TiAg2Cu3Al4 (space group Cm)
functional: DFT (PBEsol)
density of electronic states g(E) within roughly 0.4 eV on either side of the Fermi level: 0.514 states/eV per atom

BaHfS3 (space group Cmmm), Se replacing S (6-fold site), substituted fraction x = 1/18
functional: RS-DDH
theoretical width of the largest electronic gap close to EF: 1.670 eV
theoretical E_LUMO − E_HOMO: 1.670 eV

KNCO (space group R3m), (11-20) surface, 10.4 Å film
functional: PET-OMAD-S (machine-learned potential)
surface energy per unit area: 0.2 J/m2

In5GaAs4Sb2 (space group Pmm2), Al replacing In (site 1 of 5), substituted fraction x = 1/10
functional: DFT-LDA
remark: doubtful: it includes the strain energy of another functional's geometry
substitutional energy: -0.4 eV

Na2HOBr (space group P21/m), neutral Li interstitial, 30-atom cell, from the pure elements
functional: TM
remark: doubtful: it includes the strain energy of another functional's geometry
E_f: 1.2 eV

Ti5Te4 (space group I4/m), Co substituting for Ti (12-fold site), 10% Co
functional: DFT (PBEsol)
density of electronic states g(E) within roughly 0.4 eV on either side of the Fermi level: 0.811 states/eV per atom

AgGe2As3 (010) surface (space group Cc), 12.2 Å slab
functional: HSE06 hybrid DFT
EA: 4.5 eV

MgAu6Zn5 (space group C2/m), neutral interstitial C atom, supercell of 24 atoms
functional: r2SCAN+SOC
density of electronic states g(E) within roughly 0.4 eV on either side of the Fermi level: 0.263 states/eV per atom

LaNi2SbC (space group Cmcm)
functional: r2SCAN+rVV10
theoretical bandgap energy: 0.0 eV

Zr4NbGa3 (101) surface (space group I4/mcm), 9.4 Å slab
functional: DFT (PBEsol)
electron work function: 3.8 eV

ZnAlAsSe (11-20) surface (space group R3m), 6.0 Å slab
functional: HSE06 hybrid DFT
theoretical minimum direct band gap: 1.785 eV

Ru3GaAl2 (space group Cmmm), (010) surface, 19.0 Å film
functional: HSE06 hybrid DFT
remark: doubtful: it includes the strain energy of another functional's geometry
surface energy per unit area: 2.5 J/m2

CaY3 (10-11) surface (space group P63/mmc), 8.5 Å slab
functional: HSE06 hybrid DFT
remark: doubtful: it includes the strain energy of another functional's geometry
surface energy per unit area: 0.9 J/m2

LaRu2Sb2, (101) film, about 8 Å thick (on the ordered crystal's own axes)
functional: r2SCAN meta-GGA
density of electronic states g(E) within roughly 0.2 eV on either side of the Fermi level: 0.854 states/eV per atom

Sb2SSe2 (space group R3m), sheet, 1 layer
functional: r2SCAN+D3(BJ)
remark: doubtful
EA: 5.1 eV

RaMn2O3 (space group C2/m), neutral Mn vacancy, supercell of 36 atoms
functional: r2SCAN+rVV10
total spin moment ms of the cell: 3 μ_B
maximum local spin moment: 4.168 μ_B

La3Ni2IrZn3 (space group P-6)
functional: PET-OMat-S (machine-learned potential)
polycrystalline transverse sound velocity: 1.811 km s⁻¹
ΘD (elastic): 221.3 K

V3Sn (space group P4/mmm), Pb substituting for Sn, 1 in 8
functional: DFT (PBEsol)
density of electronic states g(E) within roughly 0.4 eV on either side of the Fermi level: 0.947 states/eV per atom

CsKLaBiSe4 (space group P2/m)
functional: DFT (PBEsol)
G_VRH: 18.27 GPa
E_Hill: 46.64 GPa
highest Gamma-point phonon wavenumber of the calculated cell: 165.4 1/cm
Cs2LaBiSe4–K2LaBiSe4 mixing energy (P2/m endmembers as reference): 19.34 meV atom⁻¹
Poisson's ratio νH in the Hill approximation: 0.277
longitudinal sound velocity vl (polycrystalline): 3.344 km s⁻¹

Sr4In2N (space group I41/amd)
functional: HSEsol
density of electronic states g(E) within roughly 0.4 eV on either side of the Fermi level: 0.350 states/eV per atom

PdCu2Al (110) surface (space group F-43m), 8.3 Å slab
functional: TM
remark: doubtful: it includes the strain energy of another functional's geometry
surface energy per unit area: 1.9 J/m2

BaPdAg (space group P-6m2), Pt replacing Ag, substituted fraction x = 1/12
functional: DFT (PBEsol)
density of electronic states g(E) within roughly 0.4 eV on either side of the Fermi level: 0.378 states/eV per atom

La2PdCu3As4 (space group P-4m2), neutral antisite Pd on the Cu sublattice (5-fold site), supercell of 30 atoms
functional: DFT (PBEsol)
density of electronic states g(E) within roughly 0.4 eV on either side of the Fermi level: 0.330 states/eV per atom

Mo4Ni3 (space group Cmmm)
functional: r2SCAN meta-GGA
lattice parameter a: 4.733 Å
b-axis lattice constant: 8.192 Å
lattice parameter c: 4.790 Å